DFT results

wurtzite BeO, H at an interstitial site (H_i) by r²SCAN → distance from the H atom to its nearest neighbour, O (charge +1) 0.96 Å, distance from the H atom to its nearest neighbour, Be (charge -1) 1.43 Å
tetragonal ZrO2, H at an interstitial site (H_i) by HSE06 → distance from the H atom to its nearest neighbour, O (charge +1) 1.00 Å, distance from the H atom to its nearest neighbour, Zr (charge -1) 2.06 Å
trigonal YOF, H at an interstitial site (H_i) by DD-RSH-CAM → distance from the H atom to its nearest neighbour, O (charge +1) 0.95 Å, distance from the H atom to its nearest neighbour, O (charge -1) 2.44 Å